DFT results

| formula | symmetry | functional | mean interband ε2 from 800 to 2500 nm |
|---|---|---|---|
| MgPtAg2 | P4/mmm | r2SCAN meta-GGA | 44 |